DFT results

orthorhombic CaLaNi2Ge4 in Amm2 | r2SCAN | La 5d electron count per atom (filled states) 2.3 | barycentre of the filled part of the La 5d band referenced to the Fermi energy -2.78 eV | La 4f electron count per atom (filled states) 0.2 | barycentre of the filled part of the La 4f band referenced to the Fermi energy -1.83 eV | Ni 3d electron count per atom (filled states) 8.9 | barycentre of the filled part of the Ni 3d band referenced to the Fermi energy -2.17 eV
SrZr(AsO4)2 in P-3m1 | r2SCAN | O 2p electron count per atom (filled states) 5.0 | occupied O 2p band centre relative to the VBM -2.29 eV
orthorhombic La2CrN3 in Immm | r2SCAN | La 5d electron count per atom (filled states) 1.5 | barycentre of the filled part of the La 5d band referenced to the Fermi energy -2.30 eV | La 4f electron count per atom (filled states) 0.2 | barycentre of the filled part of the La 4f band referenced to the Fermi energy -1.59 eV | Cr 3d electron count per atom (filled states) 4.4 | barycentre of the filled part of the Cr 3d band referenced to the Fermi energy -2.52 eV
monoclinic Bi2ZnF8 in C2/m | r2SCAN | Bi 6s electron count per atom (filled states) 1.9 | occupied Bi 6s band centre relative to the VBM -7.15 eV | Bi 6p electron count per atom (filled states) 0.9 | occupied Bi 6p band centre relative to the VBM -4.05 eV | Zn 3d electron count per atom (filled states) 9.9 | occupied Zn 3d band centre relative to the VBM -3.10 eV
monoclinic Ba2AuGa2 in C2/c | r2SCAN | Ba 5p electron count per atom (filled states) 6.0 | barycentre of the filled part of the Ba 5p band referenced to the Fermi energy -14.11 eV | Au 5d electron count per atom (filled states) 9.7 | barycentre of the filled part of the Au 5d band referenced to the Fermi energy -4.61 eV | Ga 4s electron count per atom (filled states) 1.4 | barycentre of the filled part of the Ga 4s band referenced to the Fermi energy -5.92 eV
hexagonal Ac3MoO6Cl3 in P63/m | r2SCAN | O 2p electron count per atom (filled states) 4.7 | occupied O 2p band centre relative to the VBM -1.88 eV | Cl 3p electron count per atom (filled states) 5.3 | occupied Cl 3p band centre relative to the VBM -1.67 eV
MgAuZn11 in C2/m | r2SCAN | Au 5d electron count per atom (filled states) 9.8 | barycentre of the filled part of the Au 5d band referenced to the Fermi energy -5.70 eV | Zn 3d electron count per atom (filled states) 10 | barycentre of the filled part of the Zn 3d band referenced to the Fermi energy -7.93 eV
AgCuP2O6 in C2/c | r2SCAN | O 2p electron count per atom (filled states) 4.8 | occupied O 2p band centre relative to the VBM -5.46 eV
monoclinic triiron tetraoxide in P2/m | r2SCAN+U | Fe 3d electron count per atom (filled states) 5.8 | occupied Fe 3d band centre relative to the VBM -6.04 eV | O 2p electron count per atom (filled states) 5.2 | occupied O 2p band centre relative to the VBM -4.69 eV
tetragonal Rb2TlNpO6 in I4/mmm | r2SCAN | Np 6d electron count per atom (filled states) 1.8 | occupied Np 6d band centre relative to the VBM -3.13 eV | Np 5f electron count per atom (filled states) 3.6 | occupied Np 5f band centre relative to the VBM -2.09 eV | O 2p electron count per atom (filled states) 4.7 | occupied O 2p band centre relative to the VBM -1.93 eV
orthorhombic cobalt arsenide sulfide in Pmn21 | r2SCAN | S 3p electron count per atom (filled states) 4.5 | occupied S 3p band centre relative to the VBM -4.91 eV
IrAu3Zn4 in P4/mmm | r2SCAN | Ir 5d electron count per atom (filled states) 8.5 | barycentre of the filled part of the Ir 5d band referenced to the Fermi energy -2.59 eV | Au 5d electron count per atom (filled states) 9.8 | barycentre of the filled part of the Au 5d band referenced to the Fermi energy -5.16 eV | Zn 3d electron count per atom (filled states) 10 | barycentre of the filled part of the Zn 3d band referenced to the Fermi energy -7.70 eV
monoclinic CsGeBrF2 in P21/m | r2SCAN+rVV10 | Cs 5p electron count per atom (filled states) 6.0 | occupied Cs 5p band centre relative to the VBM -6.71 eV | Ge 4s electron count per atom (filled states) 1.6 | occupied Ge 4s band centre relative to the VBM -4.61 eV | Ge 4p electron count per atom (filled states) 1.2 | occupied Ge 4p band centre relative to the VBM -2.95 eV
IrCuGaAl in Cmme | r2SCAN | Ir 5d electron count per atom (filled states) 8.2 | barycentre of the filled part of the Ir 5d band referenced to the Fermi energy -3.77 eV | Cu 3d electron count per atom (filled states) 9.7 | barycentre of the filled part of the Cu 3d band referenced to the Fermi energy -3.98 eV | Ga 4s electron count per atom (filled states) 1.0 | barycentre of the filled part of the Ga 4s band referenced to the Fermi energy -8.40 eV
PbMgSi2O6 in C2/c | r2SCAN | O 2p electron count per atom (filled states) 5.2 | occupied O 2p band centre relative to the VBM -3.17 eV
monoclinic Ba2V2Te2O11 in P21/m | r2SCAN | Ba 5p electron count per atom (filled states) 5.9 | occupied Ba 5p band centre relative to the VBM -10.29 eV | V 3d electron count per atom (filled states) 3.0 | occupied V 3d band centre relative to the VBM -2.95 eV | Te 5s electron count per atom (filled states) 1.4 | occupied Te 5s band centre relative to the VBM -7.80 eV
tetragonal CaBi(AsO4)2 in I-4 | r2SCAN | Bi 6s electron count per atom (filled states) 1.7 | barycentre of the filled part of the Bi 6s band referenced to the Fermi energy -8.39 eV | Bi 6p electron count per atom (filled states) 1.2 | barycentre of the filled part of the Bi 6p band referenced to the Fermi energy -4.51 eV | As 4s electron count per atom (filled states) 0.5 | barycentre of the filled part of the As 4s band referenced to the Fermi energy -8.50 eV
cubic HfCoRhIn in F-43m | r2SCAN | In 5s electron count per atom (filled states) 1.1 | barycentre of the filled part of the In 5s band referenced to the Fermi energy -6.82 eV | In 5p electron count per atom (filled states) 2.5 | barycentre of the filled part of the In 5p band referenced to the Fermi energy -3.32 eV
K2YIO6 in Fm-3m | r2SCAN | K 3p electron count per atom (filled states) 6.0 | occupied K 3p band centre relative to the VBM -11.35 eV | Y 4d electron count per atom (filled states) 1.3 | occupied Y 4d band centre relative to the VBM -3.12 eV | I 5p electron count per atom (filled states) 1.4 | occupied I 5p band centre relative to the VBM -6.07 eV
rhombohedral Y2Ir3Cu in R-3m | r2SCAN | Y 4d electron count per atom (filled states) 2.2 | barycentre of the filled part of the Y 4d band referenced to the Fermi energy -2.90 eV | Ir 5d electron count per atom (filled states) 8.0 | barycentre of the filled part of the Ir 5d band referenced to the Fermi energy -2.89 eV | Cu 3d electron count per atom (filled states) 9.6 | barycentre of the filled part of the Cu 3d band referenced to the Fermi energy -3.39 eV
triclinic Ni4Pt7 in P-1 | r2SCAN | Ni 3d electron count per atom (filled states) 8.7 | barycentre of the filled part of the Ni 3d band referenced to the Fermi energy -2.22 eV | Pt 5d electron count per atom (filled states) 9.0 | barycentre of the filled part of the Pt 5d band referenced to the Fermi energy -3.67 eV
monoclinic BaNb3Te3 in P21/m | r2SCAN+rVV10 | Te 5p electron count per atom (filled states) 4.7 | barycentre of the filled part of the Te 5p band referenced to the Fermi energy -3.33 eV
tetragonal AgZn2MnS4 in I-42m | r2SCAN | Ag 4d electron count per atom (filled states) 9.7 | barycentre of the filled part of the Ag 4d band referenced to the Fermi energy -3.46 eV | Zn 3d electron count per atom (filled states) 10 | barycentre of the filled part of the Zn 3d band referenced to the Fermi energy -6.64 eV | Mn 3d electron count per atom (filled states) 5.3 | barycentre of the filled part of the Mn 3d band referenced to the Fermi energy -2.89 eV
Ba2LaTeO6 in C2/m | r2SCAN | Ba 5p electron count per atom (filled states) 5.9 | barycentre of the filled part of the Ba 5p band referenced to the Fermi energy -13.72 eV | La 5d electron count per atom (filled states) 1.3 | barycentre of the filled part of the La 5d band referenced to the Fermi energy -4.95 eV | La 4f electron count per atom (filled states) 0.3 | barycentre of the filled part of the La 4f band referenced to the Fermi energy -4.09 eV